Calculated properties

Ag2Ti (space group P6/mmm), (10-11) facet, 8.9 Å film by HISS (remark: doubtful: it includes the strain energy of another functional's geometry) => surface energy 1.2 J/m²
AuIn4Rh (space group P4/mmm) by SevenNet-0 (machine-learned potential) => bulk modulus 70 GPa
Sb5Sc4Ti, (001) film, about 14 Å thick ({100} on the underlying cubic axes), with Y for the outermost Sc by LDA => density of states within about 0.2 eV of the Fermi level 0.414 states/eV per atom
Co3Mo (space group Pmmn), (1 0 0) facet, 6.0 Å film by optB88-vdW (remark: doubtful: it includes the strain energy of another functional's geometry) => surface energy 2.9 J/m²
Ti2AgAu3Ga2 (space group P4mm) by TM (remark: doubtful: it includes the strain energy of another functional's geometry) => formation energy -0.2 eV per atom
B4PbS12SnSr2 (space group P-1) by PBEsol => volume 23 Å³ per atom
ZrRuSb (space group F-43m), (110) surface, 15.5 Å film by r2SCAN+SOC => theoretical band gap 0.0 eV
iridium(III) sulfide (space group Pbcn) by PET-OMAD-S (machine-learned potential) => formation energy -0.5 eV per atom [expt.: formation enthalpy = -234 kJ/mol]
Ca3Ir4Si4 (space group I-42m), Co incorporated on the Ir sublattice, 1 in 12 by MACE-MPA-0 (machine-learned potential) => substitution energy 0.8 eV
HfS2Se2Ta (space group Cm), sheet, 1 layer by rev-vdW-DF2 => theoretical band gap 0.0 eV
GeO8Sn7 (space group P4mm), Al incorporated on the Sn sublattice (site 3 of 5), 1 in 14 by rev-vdW-DF2 => substitution energy -1.3 eV
AuPd3Sb8 (space group R-3) by optB88-vdW => density of states within about 0.4 eV of the Fermi level 0.357 states/eV per atom
Al4InSb5 (space group I-4), (1 0 0) facet, 14.8 Å film by HSE06 => theoretical band gap 0.7 eV
As2Au2BaCa (space group P-3m1), neutral Ca on the Ba site, 24-atom cell by r2SCAN => mean outward shift of the defect site's first shell of neighbours -0.060 Å, largest shift of a host atom 0.074 Å
As4Ca5P4 (space group C2/m), (0 1 0) facet, 12.1 Å film by PBEsol => electron affinity 2.6 eV
Ag3PSe4 (space group I-42m), Au substituting for Ag (site 1 of 2), 1 in 12 by HSE06 (remark: doubtful: it includes the strain energy of another functional's geometry) => substitution energy 0.7 eV
HgS3Sn2 (space group I4/mmm), (0 0 1) facet, 17.7 Å film by r2SCAN+SOC (remark: doubtful: it includes the strain energy of another functional's geometry) => surface energy 0.2 J/m²
Al4CrRu5 (space group P4/mmm), (1 1 0) facet, 4.2 Å film by PBEsol+DMFT => largest lasting moment of a d shell in the paramagnet 2.039 μB, largest instantaneous moment of a d shell 2.802 μB
CoNi2Pt2 (space group I4mm), neutral Pt-site vacancy (next to 4 Co, 4 Ni and 4 Pt), 25-atom cell by PBEsol => mean outward shift of the defect site's first shell of neighbours -0.049 Å, largest shift of a host atom 0.058 Å
KRbS4Sb2 (space group C2), (1 0 0) facet, 19.0 Å film by r2SCAN => electron affinity 3.0 eV
InGa3P2As2 (space group Pmm2) by mBJ => theoretical widest gap near the Fermi level 1.579 eV, theoretical gap between filled and empty levels 1.579 eV
Na2Pb2S3 (space group C2/m) by PET-MAD-S 1.6 (machine-learned potential) => volume 29 Å³ per atom
kesterite-type CZTS, Sc incorporated on the Sn sublattice, 1 in 4 by r2SCAN => substitution energy -3.2 eV
BaCrCuTe3 (space group P21/m) by r2SCAN+rVV10 (remark: doubtful: it includes the strain energy of another functional's geometry) => formation energy -0.9 eV per atom